With r²SCAN, we obtain for WP in I41md a ΔEf of -0.38 eV atom⁻¹.

Calculations on Zn4GeO6 in I-42d (temperature: 300, bands: hse06, carriers: electrons, doping: 19) with phonons at Γ and the response to a field (r2SCAN) yield a static dielectric constant used in AMSET of 7.8 and an effective phonon energy for polar optical scattering of 59 meV.